Computed values

Crystal	System	Method	Remark	Nearest-neighbor Mo-N distance across the interface [Å]	Nearest-neighbor Mo-Ti distance across the interface [Å]
the coincidence interface of Mo(110) with TiN(001)	matched at 12:10 surface cells, rotated by 26.2°, TiN strained by -1.9% and -4.1%	r2SCAN	an idealized interface; the partner is strained, as a thick film wouldn't be	2.19	2.70